First-principles data

- monoclinic HfO₂ [P2₁/c], aluminum-indium pair (Al_{Hf}–In_{Hf}): HSE06 (remark: the host may rearrange around Al_Hf–In_Hf(0)) metastable transition level ε(0/1-) measured from the VBM 1.89 eV, metastable transition level ε(0/1-) measured down from the CBM 3.80 eV